Computed values

β-ZrF₄(1̄11) surface, reaction Zr* + 4 F* + 4 Hhfac(g) → Zr vacancy + Zr(hfac)4(g) + 4 HF(g) at a top Zr atom (originally bonded to 6 F), 1.80 nm² cell / RPBE//r²SCAN+rVV10 (remark: r2SCAN+rVV10 missed its lab check on which materials etch) / ΔE_rxn per atom removed (overall reaction) 1.93 eV
amorphous In-Ga-Zn oxide (In:Ga:Zn = 3:2:1), O atom (bonded to 1 In, 1 Ga and 1 Zn; 3.95 Å from the defect) at interstitial H (charge +1; as a hydroxyl; nearest metals Ga at 2.4 Å, Ga at 2.7 Å, In at 2.8 Å, Ga at 3.1 Å and Ga at 3.4 Å) / r²SCAN (remark: not checked against measurements; a learned potential made the glass; without the cell's charged background, about 0.2 eV higher per unit of positive charge; with the core hole its sign may differ) / O 1s binding energy shift in the initial-state approximation, relative to the O mean in the pristine film -0.66 eV / change in the atom's initial-state O 1s binding energy on introducing the defect 0.08 eV
atomic H on Rh(211) / optB88-vdW//rev-vdW-DF2 (remark: the same calculation in rev-vdW-DF2 missed its lab check) / H₂(g)-referenced formation energy -0.52 eV
indium gallium zinc oxide [P2/m], (Li_Zn–Hᵢ) defect complex, Ga and Zn ordered in rows, charge +1, spin 1/2, about C1 symmetry, nucleus: Ga with 5 O at 1.85 to 2.11 Å, 1.97 Å from the atom with the most spin / DD-PBE0 on HSE06 geometries / ⁶⁹Ga nuclear quadrupole coupling eQV_zz/h 24.0 MHz / Voronoi spin population of the atom -0.010 electrons
amorphous In-Ga-Zn oxide (In:Ga:Zn = 3:1:1), O atom (bonded to 4 In at 2.15 to 2.55 Å), defect-free, quenched sample 1 / LAK on r²SCAN geometries (remark: such values missed their lab check; a learned potential made the glass) / NQCC C_Q for ¹⁷O 2.25 MHz
OH⁻-mediated Ga–P bond scission in the GaP model cluster Ga(OH)₂(H₂O)-PH₂ in water, 4 further explicit waters, etchant at 1 mol/L, hydrolysis / r²SCAN-D4/SMD//B3LYP-D4 (remark: this method missed its lab check; in ωB97M-V/SMD it lies below a neighboring minimum, so is no barrier from that side; includes the metal's uptake of water; the metal may hold too few waters) / free energy of the hydrogen-transfer transition state TS2 with respect to the isolated reactants at 25 °C 3.1 kJ mol⁻¹
adlayer of SiCl on Si-terminated PtSi(011) (axes b < a < c), 1.58 nm² cell / rev-vdW-DF2 (remark: not checked against measurements) / average formation energy per adsorbate at a coverage of 0.6 nm⁻², relative to gas-phase SiH₄, HCl and H₂ -1.25 eV / average formation energy per adsorbate at a coverage of 2.5 nm⁻², relative to gas-phase SiH₄, HCl and H₂ -1.38 eV / average formation energy per adsorbate at a coverage of 3.8 nm⁻², relative to gas-phase SiH₄, HCl and H₂ -1.35 eV / average formation energy per adsorbate at a coverage of 6.3 nm⁻², relative to gas-phase SiH₄, HCl and H₂ -1.34 eV / average formation energy per adsorbate at a coverage of 8.2 nm⁻², relative to gas-phase SiH₄, HCl and H₂ -1.26 eV / average formation energy per adsorbate at a coverage of 8.9 nm⁻², relative to gas-phase SiH₄, HCl and H₂ -1.19 eV
gas-phase reaction CH3C(CH2)NC(CH3)NCCH2 → CH3C(CH2)NCCH2 + CH2CNH / CCSD(T)//PBE0-D3(BJ) (remark: the same calculation in ωB97M-V missed its lab check on main-group barriers) / ΔH‡ at 298 K for one step 234.8 kJ mol⁻¹
the intermediate in the aqueous cleavage of the Si-N bond of Si(OH)3-N(SiH3)2 (a cluster model of silicon nitride) by OH⁻ with N(CH3)4⁺, 3 further explicit waters, etchant at 1 mol/L, its parts already together, associative path; at this point: adduct / B3LYP-D4/C-PCM / distance between the central Si and the leaving N 1.773 Å
conversion of aqueous [Cu(H₂PO₄)(H₂O)₅]⁺ and H₂PO₄⁻ into dissolved [Cu(H₂PO₄)₂(H₂O)₄] plus H₂O, ligand, in any protonation state: phosphate / ωB97M-V/SMD//B3LYP-D4 with no outer waters (remark: this method missed its lab check; the method's mean absolute error on like measurements is 8.1 log units) / log10 of the association constant at 25 °C 7.8 / standard Gibbs free energy of reaction at 25 °C -44.8 kJ mol⁻¹
Cu(acac)2 adsorbed on Al-terminated θ-CuAl2(001) precovered with 5.5 CH3 per nm², 1.83 nm² cell, acac: acetylacetonate / RPBE//rev-vdW-DF2 (remark: the same calculation in rev-vdW-DF2 missed its lab check on clean surfaces; a bond is so stretched that an adsorbate may be little more than its pieces; the layer rearranges into a higher form than its reference, and a lower one may exist; it may split as it lands) / coverage-induced change in adsorption energy from the clean surface (positive if weaker) 2.30 eV
isolated neutral Cl–Zn atom pair, lowest electronic state found, head-on collision, by centre-of-mass energy / scalar-relativistic LDA (remark: not checked against measurements) / distance of closest approach at 1 eV 1.615 Å / distance of closest approach at 3 eV 1.539 Å / distance of closest approach at 10 eV 1.384 Å / distance of closest approach at 30 eV 1.180 Å / distance of closest approach at 100 eV 0.915 Å / distance of closest approach at 300 eV 0.699 Å
molybdenum [Im3̄m], freestanding (100) thin film (t = 0.47 nm), 3 atomic layers, 300 K, current along [001], by projection on atomic spheres / r²SCAN (remark: magnetic here, unlike the bulk, perhaps spuriously) / fraction of the ballistic conductance carried by layer 1 from the top 40.8 % / fraction of the ballistic conductance carried by layer 2 from the top 18.5 %
the gas-phase dissociative ionization e⁻ + SiHCl2Br → SiCl2Br⁺ + H + 2 e⁻ / r²SCAN-D4//ωB97X-D3(BJ) (remark: not checked against measurements) / 0 K thermochemical limit for the reaction 11.50 eV
Rh on Ta's site in amorphous Ir45Ta55, mean over sites / RPBE on r²SCAN geometries (remark: not checked against measurements; a learned potential made the glass; only 2 sites gave a value) / substitution energy with bulk Rh and bulk Ta as reference states -0.38 eV
the aqueous cleavage of the Si-N bond of Si(NH2)-NH at a corner of the cage Si4(NH)6, whose other corners bear H (a cluster model of silicon nitride) by water (helped by H3PO4), 3 further explicit waters, etchant at 1 mol/L, associative path / B3LYP-D4/C-PCM (remark: this method missed its lab check; ωB97M-V's Si-N barriers are far below those from measured etch rates) / increase in Gibbs energy at 25 °C across the pair of points setting the barrier in ωB97M-V 19.2 kJ mol⁻¹
zinc-blende cadmium monosulfide, Taᵢ / r²SCAN (remark: this charge state isn't settled) / net atomic charge of Ta from Bader analysis, defect charge state +3 1.70 e
TlCu₂Te₂ [I4/mmm], r2SCAN structure / r²SCAN + Boltzmann transport with a constant relaxation time (remark: this method missed its lab check on Hall coefficients for a constant mean free path; the mean Hall coefficient's sign depends on the scattering that is assumed; so anisotropic that a polycrystal's value can lie far from the mean) / ordinary RH at 295 K (H ∥ a, low-field limit, negative if electron-like) -2.65 ×10⁻¹⁰ m³/C / low-field ordinary RH (295 K, H ∥ c) 2.50 ×10⁻¹⁰ m³/C / ordinary Hall effect (OHE) coefficient averaged over orientations at 295 K (weak field, negative for electrons) -0.934 ×10⁻¹⁰ m³/C
gaseous ScCp2, name: bis(cyclopentadienyl)scandium / binary-encounter-Bethe (BEB) theory on Hartree-Fock orbitals with an ωB97M-V threshold (remark: not checked against measurements; Hartree-Fock's electronic state may differ from DFT's) / total ionization cross section at an incident electron energy of 8 eV 0.459 Å² / total ionization cross section at an incident electron energy of 10 eV 1.74 Å² / total ionization cross section at an incident electron energy of 12 eV 3.50 Å² / total ionization cross section at an incident electron energy of 15 eV 6.02 Å² / total ionization cross section at an incident electron energy of 20 eV 11.2 Å² / total ionization cross section at an incident electron energy of 30 eV 18.7 Å²
one Ru atom on a substrate-free 1H-TaS₂ single layer with an isolated S vacancy in the upper atomic plane of S, where it lands from below / rev-vdW-DF2 / Bader charge on the Ru atom 0.11 e / Hirshfeld magnetic moment of Ru 0.69 Bohr magnetons / total magnetic moment 1.01 Bohr magnetons / nearest-neighbour Ru–S distance 2.22 Å / nearest-neighbour Ru–Ta distance 2.69 Å
amorphous indium gallium oxide with an atomic In:Ga ratio of 1:1, In atom (bonded to 6 O; 3.42 Å from the defect) at an O vacancy holding one H (charge +1; as H on metal; the missing O was bonded to 3 In; nearest metals In at 2.0 Å, In at 2.1 Å, In at 2.5 Å, Ga at 3.2 Å and In at 3.5 Å) / r²SCAN (remark: such values missed their lab check, which had only other elements; a learned potential made the glass) / indium-115 quadrupolar coupling C_Q -430 MHz / quadrupole asymmetry parameter η 0.48
non-crystalline In–Ga–Zn oxide with [In]:[Ga]:[Zn] = 5:1:3, O atom (bonded to 4 In; to 3 In without the defect; 2.95 Å from the defect) at interstitial H (charge -1; as a hydroxyl; nearest metals In at 2.4 Å, In at 2.6 Å, In at 2.6 Å, Ga at 2.7 Å and In at 3.0 Å) / LAK on r²SCAN geometries (remark: such values missed their lab check; a learned potential made the glass; the structure isn't a minimum in HSE06; it may ionize in a larger cell; metals trap two of the electrons, and in HSE06 such forms are almost never as stable as charge +1) / NQCC C_Q for ¹⁷O 2.92 MHz
monoclinic HfO2 [P21/c], Sn on Hf's site next to interstitial N, charge -1, on the O site with 3 Hf at 2.04 to 2.14 Å, atom: N with 1 O at 1.45 Å, 1 Sn at 2.06 Å and 2 Hf at 2.12 to 2.22 Å, part of the defect / r²SCAN ΔSCF (remark: such values missed their lab check) / N 1s core-level shift with respect to N_O in the -1 charge state 2.32 eV / initial-state term of ΔEB(N 1s) (reference: N on the O site, defect charge -1) 2.13 eV / final-state screening term in ΔEB(N 1s) relative to N_O(q = -1) 0.19 eV
the reaction SiClI* → SiCl* + I* on Si-terminated hexagonal MoSi2(10-11) / optB88-vdW//rev-vdW-DF2 (remark: the same calculation in rev-vdW-DF2 missed its lab check; the surface itself rearranges; the saddle has no imaginary mode on a rigid slab; the barrier may be too low, as DFT didn't follow the whole path) / activation barrier relative to the adsorbed reactant 0.38 eV
Si(111) with one Cl on each top Si atom, etch step H(g) → H (on its neighbour Si), with none of the surface's bonds parted (the first reaction of H• near the Si-Si back bond of (*Si)3SiCl), 1.15 nm² cell / RPBE//r²SCAN+rVV10 (remark: not checked against measurements) / reactant adsorption energy before reaction (negative means binding) 0.07 eV / energy of reaction, separated reactants to product -0.20 eV
the gas-phase ion-pair formation e⁻ + SiF(NH3) → Si(NH3)⁺ + F⁻ + e⁻ / B2GP-PLYP-D3(BJ)//ωB97X-D3(BJ) (remark: not checked against measurements) / 0 K thermochemical limit for the reaction 8.87 eV
non-crystalline In–Ga–Zn oxide with [In]:[Ga]:[Zn] = 2:2:1, Ga atom (neighbours O at 1.82, 1.83, 1.85 and 1.96 Å; nearest metal Zn at 2.89 Å; 2.39 Å from the defect) at interstitial H (charge +1; as a hydroxyl; nearest metals Ga at 2.4 Å, Ga at 2.4 Å, In at 2.9 Å, In at 3.1 Å and Ga at 3.1 Å) / LAK ΔSCF on r²SCAN geometries (remark: not checked against measurements; a learned potential made the glass; without the cell's charged background, about 0.2 eV higher per unit of positive charge) / Ga 2p core-level binding energy shift relative to the Ga average in the defect-free film 0.09 eV
YAu₂ [I4/mmm], (101) top surface, current in that plane and perpendicular to [010], single crystal with fully diffuse surfaces / r²SCAN + a Boltzmann size-effect model (remark: not checked against measurements; its bulk resistivity comes from a calculation that missed its lab check) / resistivity of a 5 nm wide square wire at 295 K 34.3 uOhm cm / resistivity of a 10 nm wide square wire at 295 K 21.9 uOhm cm / resistivity of a 20 nm wide square wire at 295 K 15.6 uOhm cm
layered hexagonal (held flat) GaN with Sc on 37.5% of the cation sites, stress-free, one quasi-random Ga30Sc18N48 cell / LDA (remark: not checked against measurements) / energy difference from the wurtzite phase, E − E_wurtzite 145.9 meV per formula unit
an isolated pair of neutral He and Mg atoms, lowest electronic state found, spin-unrestricted / scalar-relativistic LDA (remark: unlike r2SCAN's) / Nα − Nβ at R = 0.1 Å 0.00 / Nα − Nβ at R = 0.125 Å 0.00 / Nα − Nβ at R = 0.15 Å 0.00 / Nα − Nβ at R = 0.45 Å 0.00
a bilayer of α-In2Se3 (fourfold side down) on α-In2Se3 (fourfold side up) in AcBbA BcCaB stacking, at -2% biaxial strain, sites lettered from the bottom, anions in capitals / r²SCAN+rVV10 (remark: not checked against measurements; a layer's own planes slip at some shifts, so it may keep its form only by symmetry) / interlayer gap Δz between the interfacial atomic planes 3.171 Å / potential step ΔV (upper minus lower vacuum) -6.0 mV / interlayer shear mode (SM) frequency for rigid layers 11.1 cm^-1 / interlayer breathing mode of rigid layers 20.7 cm^-1 / change in average atomic-site electrostatic potential from the bottom layer to the top layer -6.6 mV / bottom-to-top interlayer electron transfer Δn 0.38 ×10¹² cm⁻²
dissociative attachment process e + RhHCl → H⁻ + RhCl in the gas phase / r²SCAN-D4//ωB97X-D3(BJ) (remark: not checked against measurements) / 0 K thermochemical limit for the reaction 1.99 eV